First-principles data

Task: estimate the DFT (r2SCAN) result for AgCa₂O₂Cl [R-3m].
Answer: theoretical density 3.75 g/cm3, ΔE vs. competing phases 12 meV per atom and cohesive energy per atom 4.68 eV atom⁻¹

Q: What does DFT (r2SCAN) give for Al₂ZnAs₂Te [C222₁]?
A: The theoretical density is 4.45 g/cm3, the ΔE vs. competing phases is 52 meV per atom and the cohesive energy per atom is 3.33 eV atom⁻¹.

Task: estimate the r2SCAN+U result for copper titanium oxide (Cu₂Ti₅O₁₁) [P-1].
Answer: theoretical density 3.86 g/cm3 and ΔE vs. competing phases 66 meV per atom

Q: What does r2SCAN+rVV10 give for ZnB₂O₄ [Pc]?
A: The theoretical density is 4.31 g/cm3, the ΔE vs. competing phases is 41 meV per atom and the cohesive energy per atom is 6.02 eV atom⁻¹.
Experimentally, ZnB2O4 (phase not stated) has a density of 4.2 g/cm³ (single crystal).

Task: estimate the r2SCAN+rVV10 result for thallium copper vanadium selenide (Tl₂CuVSe₄) [P2/c].
Answer: theoretical density 6.74 g/cm3 and cohesive energy per atom 3.67 eV atom⁻¹

Q: What does r2SCAN+rVV10 give for Mg₉Sb₂AsN₃ [P4/mmm]?
A: The theoretical density is 4.06 g/cm3, the ΔE vs. competing phases is 4 meV per atom and the cohesive energy per atom is 3.45 eV atom⁻¹.

Task: estimate the r2SCAN+rVV10 result for ZnIn2Se4 [I-4].
Answer: theoretical density 5.40 g/cm3, ΔE vs. competing phases -20 meV per atom and cohesive energy per atom 3.26 eV atom⁻¹
When it is measured, the density is 5.44 g/cm³ (defect chalcopyrite).

Task: estimate the DFT (r2SCAN) result for HgTiO3 [P21/c].
Answer: theoretical density 7.18 g/cm3, ΔE vs. competing phases 64 meV per atom and cohesive energy per atom 4.83 eV atom⁻¹